Computed values

* hydroxylated (001) surface of anatase TiO2 with 4.7 terminal OH groups per nm², C atom (bonded to 2 O and C) of intact adsorbed EtCOOH, coverage 0.78 per nm²: r2SCAN+rVV10 (remark: the real surface's full reconstruction is left out) shortest bond length C-O 1.26 Å, longest bond length C-O 1.27 Å, bond length C-C 1.50 Å, height above the adsorbate-free surface's top heavy atom 1.3 Å